Calculated properties

At the DFT-LDA level, bcc gold (remark: doubtful) shows a ρ of 19.56 g/cm3, an average nearest-neighbour interatomic distance of 2.790 Å and a mean distance d_avg of the 8 nearest atoms from the Au site of 2.790 Å. As measured, Au (native gold, Fm-3m) has a density of 19.3 g/cm³. According to GGA-PBEsol, Al3Sn in P63/mmc has a ρ of 4.351 g/cm3, an average nearest-neighbour interatomic distance of 2.905 Å, a unit-cell parameter a of 5.962 Å, a c lattice constant of 4.951 Å and a mean distance d_avg of the 12 nearest atoms from the Al site of 2.993 Å. At the GGA-PBE level, Zr5Bi3Sb in P63/mcm shows a ρ of 9.403 g/cm3, an average nearest-neighbour interatomic distance of 2.975 Å, a unit-cell parameter a of 9.005 Å, a c lattice constant of 6.060 Å and a mean distance d_avg of the 8 nearest atoms from the Sb site of 2.950 Å. According to GGA-PBE, ZrNi2 in Fd-3m has a ρ of 8.209 g/cm3, an average nearest-neighbour interatomic distance of 2.603 Å, a unit-cell parameter a of 6.963 Å and a mean distance d_avg of the 6 nearest atoms from the Ni site of 2.462 Å. Measurements on it find a = 6.915 Å (C15). According to GGA-PBE, VWCr2N2 in P4mm (remark: doubtful) has a ρ of 9.864 g/cm3, an average nearest-neighbour interatomic distance of 2.019 Å, a unit-cell parameter a of 2.928 Å, a c lattice constant of 7.204 Å and a mean distance d_avg of the 5 nearest atoms from the V site of 2.115 Å. According to GGA-PBE, BaPbTi2O6 in P4mm has a ρ of 6.239 g/cm3, an average nearest-neighbour interatomic distance of 2.024 Å, a unit-cell parameter a of 5.498 Å, a c lattice constant of 4.722 Å and a mean distance d_avg of the 12 nearest atoms from the Pb site of 2.923 Å. According to GGA-PBEsol, Cu3Co2Ni in P-3m1 has a ρ of 9.347 g/cm3, an average nearest-neighbour interatomic distance of 2.397 Å, a unit-cell parameter a of 3.947 Å, a c lattice constant of 4.835 Å and a mean distance d_avg of the 8 nearest atoms from the Cu site of 2.418 Å. According to r²SCAN, SrPd2As2 in I4/mmm has a ρ of 7.501 g/cm3, an average nearest-neighbour interatomic distance of 2.716 Å, a unit-cell parameter a of 4.396 Å, a c lattice constant of 10.32 Å and a mean distance d_avg of the 18 nearest atoms from the Sr site of 3.431 Å. Experimentally, it has a = 4.383, c = 10.179 Å. According to GGA-PBE, CsTlF3 in Fm-3m (+0.8% biaxial strain in the (110) plane) has a ρ of 5.636 g/cm3, an average nearest-neighbour interatomic distance of 2.494 Å, a d_min(F–first shell) of 2.203 Å, a longest center-to-vertex distance in the F coordination polyhedron of 2.211 Å and an ε⊥ (normal to the (110) plane) of -0.855 %. According to GGA-PBEsol, FeTi2Te3Se in Cm has a ρ of 7.010 g/cm3, an average nearest-neighbour interatomic distance of 2.549 Å, a unit-cell parameter a of 13.67 Å, a b lattice parameter of 3.630 Å, a c lattice constant of 6.630 Å and a β angle of the conventional unit cell of 117.9 °. At the GGA-PBEsol level, PtGe2Se3 in Immm shows a ρ of 8.123 g/cm3, an average nearest-neighbour interatomic distance of 2.646 Å, a unit-cell parameter a of 3.867 Å, a b lattice parameter of 5.421 Å, a c lattice constant of 11.26 Å and a mean distance d_avg of the 6 nearest atoms from the Pt site of 2.620 Å. According to rev-vdW-DF2, PbSnAsF in Amm2 has a ρ of 7.122 g/cm3, an average nearest-neighbour interatomic distance of 2.730 Å, a unit-cell parameter a of 3.787 Å, a b lattice parameter of 3.803 Å, a c lattice constant of 13.59 Å and a mean distance d_avg of the 5 nearest atoms from the As site of 2.867 Å. According to GGA-PBEsol, PdPtNi2 in P2/m has a ρ of 13.54 g/cm3, an average nearest-neighbour interatomic distance of 2.594 Å, a unit-cell parameter a of 4.451 Å, a b lattice parameter of 2.663 Å, a c lattice constant of 4.616 Å and a β angle of the conventional unit cell of 110.2 °. According to r2SCAN+D3(BJ), Sn5CdO6 in P4mm has a ρ of 6.484 g/cm3, an average nearest-neighbour interatomic distance of 2.203 Å, a unit-cell parameter a of 3.821 Å, a c lattice constant of 14.07 Å and a mean distance d_avg of the 4 nearest atoms from the Cd site of 2.202 Å. According to GGA-PBEsol, Ba2NiMoSe6 in Fm-3m has a ρ of 6.308 g/cm3, an average nearest-neighbour interatomic distance of 2.631 Å, a unit-cell parameter a of 9.834 Å and a mean distance d_avg of the 2 nearest atoms from the Se site of 2.458 Å. At the GGA-PBE level, ordered Si0.5Sn0.5 in Pm-3m shows a ρ of 5.739 g/cm3, an average nearest-neighbour interatomic distance of 3.022 Å, a unit-cell parameter a of 3.489 Å and a smallest separation between any tin atom and another atom of 3.022 Å.